[PBEsol] Sr2PtAu (P4/mmm): N(E) within ~0.2 eV of E_F = 0.462 states/eV per atom, mean carrier speed at the Fermi energy = 6.179 10⁵ m/s, Hill-averaged shear modulus G_H = 23.80 GPa, Hill-averaged Young's modulus = 62.07 GPa, elastic stiffness c11 = 84.51 GPa, elastic stiffness c12 = 38.29 GPa
[rev-vdW-DF2] V4Pd (Fmmm): N(E) within ~0.2 eV of E_F = 1.214 states/eV per atom
[SG4] IrSi2 (P-62m), constrained to the IrGa2 lattice: N(E) within ~0.2 eV of E_F = 0.587 states/eV per atom
[r2SCAN] CaYSe2 (R-3m): N(E) within ~0.2 eV of E_F = 0.364 states/eV per atom, mean carrier speed at the Fermi energy = 6.353 10⁵ m/s, orientationally averaged unscreened plasma frequency = 4.416 eV, Drude ħω_p (ab-plane component) = 4.768 eV, c-axis Drude plasma frequency = 3.609 eV, (ρλ)_avg over directions = 18.51 10⁻¹⁶ Ω m²
[HSE06] NbTi (Cmmm): N(E) within ~0.2 eV of E_F = 1.270 states/eV per atom, mean carrier speed at the Fermi energy = 4.205 10⁵ m/s
[PBEsol] CoPt2Al4 (R-3m), under biaxial strain of +2.4% in the (0001) plane, other dimensions fixed: N(E) within ~0.2 eV of E_F = 0.205 states/eV per atom, E(ε) − E(0) = 19.94 meV atom⁻¹, average in-plane stress (tensile positive) = 8.661 GPa
[PBEsol+SOC] CoCuPd8 (Cmmm), at 9 GPa: N(E) within ~0.2 eV of E_F = 1.538 states/eV per atom, maximum atom-resolved spin moment = 2.058 μB, maximum absolute local orbital moment = 0.147 μB
[PBEsol] Ta2Li (P2_1/m): N(E) within ~0.2 eV of E_F = 1.052 states/eV per atom
[OFR2] Mo2P3 (P-6m2): N(E) within ~0.2 eV of E_F = 0.220 states/eV per atom
[r2SCAN+SOC] Ta3NbAsBi3 (Cm): N(E) within ~0.2 eV of E_F = 0.323 states/eV per atom
[LDA] PdAlSb (F-43m), constrained to the NiAlSb lattice: N(E) within ~0.2 eV of E_F = 0.243 states/eV per atom, mean carrier speed at the Fermi energy = 7.594 10⁵ m/s
[r2SCAN+rVV10] RuCoAl (Cmcm), +0.8% (001) biaxial strain: N(E) within ~0.2 eV of E_F = 0.607 states/eV per atom, spin polarisation near the Fermi level = -42.71 %, maximum atom-resolved spin moment = 2.112 μB, E(ε) − E(0) = 1.811 meV atom⁻¹, average in-plane stress (tensile positive) = 2.960 GPa
[rVV10] InSbTe4 (C2/m): N(E) within ~0.2 eV of E_F = 0.580 states/eV per atom
[HSE06] CaTaN2 (R-3m): N(E) within ~0.2 eV of E_F = 0.255 states/eV per atom, mean carrier speed at the Fermi energy = 7.156 10⁵ m/s
[LDA] HfZr2Cu (P4/mmm), +1.6% (001) biaxial strain: N(E) within ~0.2 eV of E_F = 0.873 states/eV per atom, mean carrier speed at the Fermi energy = 3.077 10⁵ m/s, E(ε) − E(0) = 3.882 meV atom⁻¹, average in-plane stress (tensile positive) = 1.934 GPa
[r2SCAN+SOC] Tl4H3F (I4/mmm), constrained to the K4H3F lattice: N(E) within ~0.2 eV of E_F = 0.128 states/eV per atom
[AM05] In4AlAsSb4 (R3m): N(E) within ~0.2 eV of E_F = 0.040 states/eV per atom
[r2SCAN] La2YSnN (P4/mmm): N(E) within ~0.2 eV of E_F = 0.695 states/eV per atom, orientationally averaged unscreened plasma frequency = 4.045 eV, Drude ħω_p (ab-plane component) = 4.000 eV, c-axis Drude plasma frequency = 4.133 eV, (ρλ)_avg over directions = 14.82 10⁻¹⁶ Ω m², basal-plane ρλ = 15.26 10⁻¹⁶ Ω m²
[PBEsol] HfZr2VN4 (P2/m), constrained to the HfZr2TaN4 lattice: N(E) within ~0.2 eV of E_F = 0.406 states/eV per atom, spin polarisation near the Fermi level = 6.34 %, maximum atom-resolved spin moment = 1.162 μB
[PBEsol] Mn2PtPd (P4/mmm) (remark: not the ground state): N(E) within ~0.2 eV of E_F = 0.497 states/eV per atom, mean carrier speed at the Fermi energy = 5.271 10⁵ m/s, spin polarisation near the Fermi level = -24.39 %, Hill-averaged shear modulus G_H = 64.28 GPa, Hill-averaged Young's modulus = 170.8 GPa, elastic stiffness c11 = 234.7 GPa
[BLYP] BaVN3 (Cmcm), at a pressure of 8 GPa: N(E) within ~0.2 eV of E_F = 0.168 states/eV per atom
[rVV10] HfSnS2Se2 (Cm): N(E) within ~0.2 eV of E_F = 0.249 states/eV per atom, Hill-averaged shear modulus G_H = 15.86 GPa, Hill-averaged Young's modulus = 41.09 GPa, Poisson's ratio from the Hill-averaged bulk and shear moduli = 0.296
[LDA] Mo2Ru2CN (Imm2): N(E) within ~0.2 eV of E_F = 0.678 states/eV per atom
[r2SCAN] WV (Pm-3m): N(E) within ~0.2 eV of E_F = 0.819 states/eV per atom, mean carrier speed at the Fermi energy = 5.782 10⁵ m/s
[optPBE-vdW] MgTiCu4 (F-43m), constrained to the MgHfCu4 lattice: N(E) within ~0.2 eV of E_F = 0.649 states/eV per atom
[LDA] Au2AgCoIn2 (C2) (remark: not the ground state): N(E) within ~0.2 eV of E_F = 0.581 states/eV per atom, maximum atom-resolved spin moment = 0.000 μB
[rev-vdW-DF2] Zr2Ni2Si (Immm): N(E) within ~0.2 eV of E_F = 0.894 states/eV per atom
[LDA] NiAgPb4 (P4/mmm): N(E) within ~0.2 eV of E_F = 0.511 states/eV per atom
[HSE06] trigonal barium disilicide (P-3m1): N(E) within ~0.2 eV of E_F = 0.203 states/eV per atom, mean carrier speed at the Fermi energy = 6.091 10⁵ m/s
[r2SCAN] Heusler TaRu2Al (Fm-3m): N(E) within ~0.2 eV of E_F = 0.016 states/eV per atom
[r2SCAN+SOC] AlZr3Ti2 (P4/mmm): N(E) within ~0.2 eV of E_F = 1.249 states/eV per atom
[r2SCAN] Pd5Ni (P4/mmm): N(E) within ~0.2 eV of E_F = 1.124 states/eV per atom, spin polarisation near the Fermi level = -56.52 %, maximum atom-resolved spin moment = 1.099 μB